Q: What does scalar-relativistic r2SCAN give for a single gas-phase pair of neutral N and Ta atoms (lowest electronic state found, spin-unrestricted)?
A: The ⟨S²⟩ at 0.5 Å is 2.00, the ⟨S²⟩ at 0.6 Å is 2.00, the ⟨S²⟩ at 0.7 Å is 2.23, the ⟨S²⟩ at 0.8 Å is 6.00, the ⟨S²⟩ at 0.9 Å is 2.45 and the ⟨S²⟩ at 1 Å is 2.00.

Q: What does r2SCAN+rVV10 give for a gain peak (mostly the Hf-H stretch of HfH bonded to five C, N and O) in the infrared difference spectrum (after less before, reacting groups only, field normal to the surface, 20 cm-1 line width) of the step O-Hf(C5H5)(NMe2)2* → O-HfH(C5H5)(NMe2)* + MeN=CH2 (earlier: HfCp(NMe2)3 binds at O-H and loses NMe2 as HNMe2) on SiO2(101) (α-cristobalite, 4.9 single silanols/nm²) (1.6 nm² cell) (remark: not checked against measurements; the product may have lower forms)?
A: The IR band strength gained per cell, quoted for a single line with the same peak height is 110 km/mol.

Q: What does HSE06-D3(BJ)//r2SCAN+rVV10 give for the etch step (*Si)2SiCl2 → the surface without it + SiCl2(g) (SiCl2 leaving; once the site has reacted with 1 HCl) on Si(100)-(2×1) passivated with one H per dimer atom (two per dimer) (1.18 nm² cell) (remark: not checked against measurements)?
A: The ΔE to the adsorbed final state, prior to desorption is 3.14 eV.

Task: estimate the optB88-vdW//rev-vdW-DF2 result for O transfer from adsorbed cyclo[CH(O)CH2CH2CHCHCH2CH2CH] to the Ir(211) surface to form adsorbed cod (cod: 1,5-cyclooctadiene) (remark: not checked against measurements).
Answer: energy of reaction with all species adsorbed separately -0.93 eV

Q: What does r2SCAN+rVV10//rev-vdW-DF2 give for the reaction Ni(iPr-amd)2* → Ni(CH3CH(CH3)NC(CH2)NCH(CH3)CH3)(iPr-amd)* + H* on Ni/Si-terminated NiSi(111) precovered with 2.6 H per nm² (1.54 nm² cell, iPr-amd: N,N'-diisopropylacetamidinate) (remark: the same calculation in rev-vdW-DF2 missed its lab check on clean surfaces' barriers; the surface itself rearranges; the layer rearranges into a higher form than its reference, and a lower one may exist)?
A: The activation barrier relative to the adsorbed reactant is 1.09 eV.

Task: estimate the r2SCAN+rVV10 result for the reaction Si2H6(g) → Si2H5* + H* (dissociative adsorption) at the two atoms of one dimer (bare Ge and bare Ge) on clean Si(001)-(2×1) capped with a single atomic layer of Ge (2.36 nm² cell).
Answer: ZPE contribution to the surface reaction barrier Ea, referenced to the adsorbed reactant -0.04 eV, ZPE contribution to the saddle-point energy relative to the separated reactants -0.02 eV, change in zero-point energy on adsorption, before reaction 0.02 eV and ZPE correction to the reaction energy, separated reactants → product 0.02 eV

Q: What does DD-RSH-CAM give for Sn(Se) in 2H-tungsten diselenide?
A: The E_ZPL (electron capture, initial charge 0) is 0.84 eV, the reorganisation energy λ for electron capture by a centre of charge 0 is 0.13 eV, the average phonon energy ⟨ħω⟩ for electron trapping at a defect of charge 0 is 19 meV, the lower limit on the Huang–Rhys factor for electron capture by a center of charge 0 is 7.0, the classical electron capture barrier ΔEb (initial charge 0) is 0.95 eV and the emission maximum assuming radiative electron capture by a center of charge 0 is 0.71 eV.

Task: estimate the rev-vdW-DF2 result for Ga_Ni in NiAl(110) (Al/Ni-terminated, site depth 4.2 Å).
Answer: Δz of Ga from the topmost clean-surface atoms (positive outward) -4.07 Å, Ga offset from the lattice site 0.09 Å, shortest Ga–Al distance 2.58 Å, shortest Ga–Ni distance 2.77 Å, Bader charge on Ga -1.07 e and maximal displacement magnitude among host atoms 0.18 Å

Task: estimate the ωB97X-D3(BJ) result for the product complex of the gas-phase protolysis Ru(EtCp)2 + HCl → Ru(EtCp)Cl + EtCpH (singlet; EtCpH: 1-ethylcyclopentadiene).
Answer: S − ΣS(free reactants) at 298 K, 1 bar -150.9 J/(mol K) and Hirshfeld group charge Q of the atoms originating from the first reactant 0.29 e

Q: What does r2SCAN ΔSCF on r2SCAN+rVV10 geometries give for a C atom (bonded to 2 H and 2 C) of intact adsorbed EtCOOH on bare Ru(0001) (coverage 0.99 per nm²) (remark: not checked against measurements)?
A: The initial-state part of the C 1s shift (relative to C bonded to 2 H and 2 C in gaseous EtCOOH, after adding the adsorbate-free surface's work function) is 1.18 eV.

Task: estimate the r2SCAN meta-GGA result for an O atom (bonded to 1 In and 3 Zn; 3.74 Å from the defect) at interstitial H (charge -1; as a hydroxyl; nearest metals Zn at 2.5 Å, Zn at 2.5 Å, Zn at 2.6 Å, Zn at 2.6 Å and In at 2.7 Å) in amorphous In-Zn mixed oxide with a molar In-to-Zn ratio of 1:2 (remark: not checked against measurements; a learned potential made the glass; it may ionize in a larger cell; metals trap two of the electrons, and in HSE06 such forms are almost never as stable as charge +1; without the cell's charged background, about 0.2 eV higher per unit of positive charge; with the core hole its sign may differ).
Answer: initial-state ΔBE(O 1s) vs. the O mean in the defect-free film 0.06 eV and initial-state oxygen 1s core-electron binding energy minus that of the same atom without the defect -0.03 eV

Q: What does PBE0-D3(BJ)//ωB97X-D3(BJ) give for the gas-phase ion-pair formation e⁻ + Me2CO → CH3C(O)CH2⁺ (rearranged) + H⁻ + e⁻ (parent molecule: acetone) (remark: not checked against measurements)?
A: The minimum energy thermochemically required for the reaction at 0 K is 10.24 eV.

Q: What does r2SCAN on r2SCAN+rVV10 geometries give for the reaction Al-O + NH3 → Al-NH2 + H-O of one molecule with one Al-O bond in amorphous Zr2Al2O7 (at the bond with the lowest transition state found) (remark: barely checked against measurements; a learned potential made the glass; probably about 0.2 eV too low, to judge by coupled cluster on molecules; the search is unsure in glasses with a metal; the attacked bond doesn't fully break)?
A: The barrier to reaction from the molecule's energetically most favourable state beside the bond is 1.30 eV.

Q: What does scalar-relativistic r2SCAN give for a single gas-phase pair of neutral Lu and Ir atoms (lowest electronic state found, spin-unrestricted)?
A: The ⟨S²⟩ at 0.45 Å is 0.00, the ⟨S²⟩ at 0.5 Å is 2.02, the ⟨S²⟩ at 0.6 Å is 2.00, the ⟨S²⟩ at 0.7 Å is 2.00, the ⟨S²⟩ at 0.8 Å is 2.00 and the ⟨S²⟩ at 0.9 Å is 0.16.

Q: What does ωB97X-D3(BJ) give for the gas-phase ligand exchange SiHCl3 + BH3 → SiH2Cl2 + BH2Cl?
A: The entropy change of the reaction at 298 K and 1 bar is 18.9 J/(mol K) and the reaction zero-point energy change ΔE_ZPE is 3.5 kJ mol⁻¹.

Q: What does r2SCAN+rVV10 give for the reaction H2O(g) → OH* + H* (dissociative adsorption) at the two atoms of one dimer (bare Ge and bare Ge) on Ge(001)-(2×1) with all other surface sites capped by H (2.56 nm² cell) (remark: not checked against measurements)?
A: The adsorption energy of the reactant before it reacts (negative values mean binding) is -0.61 eV and the product energy referenced to the separated reactants is -1.42 eV.